Simulation summary

Formula	Case	Functional	Remark	Result
transition state for the gas-phase reaction of MoCl5 with SiH(OSiH3)3 to give Mo(Si(OSiH3)3)Cl4 and HCl	doublet path; second reactant: a molecular model of a hydride; surface modeled: silica	ωB97X-D3(BJ)	another of the model's groups binds in the highest saddle, which may lie too low	length of the forming H–Cl bond 1.50 Å; forming-bond H-Cl Mayer BO 0.45
gas-phase reaction HCl + Si(OH)3(Si(OH)3) → SiH(OH)3 + SiCl(OH)3	second reactant: a molecular model of an oxygen vacancy, which is an Si-Si bond; surface modeled: silica	ωB97X-D3(BJ)	-	length of the reacting H–Cl bond in the first reactant 1.28 Å; BO_Mayer(H–Cl) of the reacting bond in reactant 1 0.99; length of the reacting Si–Si bond in the second reactant 2.32 Å; MBO(Si–Si) for the reacting bond in the second reactant 0.88; Hirshfeld stockholder charge on the Si atom where the second reactant reacts 0.42 e